Simulation summary

DFT-r2SCAN run on YCuOSe in P4/nmm, self-localized electron (remark: no self-trapped carrier was found) finished: polaron self-trapping energy = 0.00 eV
r2SCAN+rVV10 run on ordered Sn0.5Ge0.5Te in R3m, self-trapped hole (STH) (remark: no self-trapped carrier was found) finished: polaron self-trapping energy = 0.00 eV
r2SCAN+rVV10 run on Ga2TeSe2 in I4_1md, self-trapped hole (STH) (remark: no self-trapped carrier was found) finished: polaron self-trapping energy = 0.00 eV
DFT-r2SCAN run on trirutile MgTa2O6, self-trapped hole (STH) finished: polaron self-trapping energy = 0.43 eV, level energy relative to the VBM (E − E_VBM) = 1.83 eV, structural distortion energy ΔE_dist = 1.40 eV, hopping energy barrier E_hop = 0.21 eV
DFT-r2SCAN run on Ba2TiSnO6 in Fm-3m, self-trapped hole (STH) finished: polaron self-trapping energy = 0.24 eV, level energy relative to the VBM (E − E_VBM) = 0.93 eV, structural distortion energy ΔE_dist = 0.69 eV, hopping energy barrier E_hop = 0.05 eV
DFT-r2SCAN run on BaPd2S4 in P21/m, self-trapped hole (remark: no self-trapped carrier was found) finished: polaron self-trapping energy = 0.00 eV
DFT-r2SCAN run on MgMoN2 in P63/mmc, self-trapped electron (remark: no self-trapped carrier was found) finished: polaron self-trapping energy = 0.00 eV
DFT-r2SCAN run on Cu2HfTe2Se in C2/m, self-localized electron (remark: no self-trapped carrier was found) finished: polaron self-trapping energy = 0.00 eV
r2SCAN+rVV10 run on ordered AgGa0.5Al0.5Se2 in I-4, self-trapped hole (STH) (remark: no self-trapped carrier was found) finished: polaron self-trapping energy = 0.00 eV
DFT-r2SCAN run on Ba4TiN4 in P-1, self-localized electron (remark: no self-trapped carrier was found) finished: polaron self-trapping energy = 0.00 eV
DFT-r2SCAN run on LuBiO3 in Pnma, self-localized electron finished: polaron self-trapping energy = 0.79 eV, level position below the CBM = 2.40 eV, structural distortion energy ΔE_dist = 1.61 eV, hopping energy barrier E_hop = 0.57 eV
DFT-r2SCAN run on Ga2SiS in I-42d, self-trapped hole (remark: no self-trapped carrier was found) finished: polaron self-trapping energy = 0.00 eV
DFT-r2SCAN run on Sr3Ga4O9 in P-1, self-trapped hole (STH) finished: polaron self-trapping energy = 1.07 eV, level energy relative to the VBM (E − E_VBM) = 2.32 eV, structural distortion energy ΔE_dist = 1.25 eV, hopping energy barrier E_hop = 0.47 eV
r2SCAN+rVV10 run on PdGeS3 in C2/m, self-trapped hole (STH) (remark: no self-trapped carrier was found) finished: polaron self-trapping energy = 0.00 eV
r2SCAN+rVV10 run on PrErH2Cl4 in P-6m2, self-trapped hole (STH) finished: polaron self-trapping energy = 0.57 eV, level energy relative to the VBM (E − E_VBM) = 1.73 eV, structural distortion energy ΔE_dist = 1.16 eV, hopping energy barrier E_hop = 0.27 eV
DFT-r2SCAN run on titanite-type CaGe2O5 in C2/c, self-localized electron (remark: no self-trapped carrier was found) finished: polaron self-trapping energy = 0.00 eV